Calculated properties

## monolayer of MoS2, then modified (added F: 2.9 per nm²), recoil ejection of F from the surface, kick along the outward normal to the F atom, which has 1 F-Mo bond to the surface and is outermost, 1.40 nm² cell at 0 K, one trajectory after a recoil of 5.591 eV
r2SCAN molecular dynamics results
kinetic energy of the F along the normal (at 7.44 fs): 4.32 eV
kinetic energy of the F along the normal (at 16.35 fs): 2.69 eV
kinetic energy of the F along the normal (at 27.52 fs): 1.64 eV
kinetic energy of the F along the normal (at 41.04 fs): 1.12 eV
kinetic energy of the F along the normal (at 56.3 fs): 0.90 eV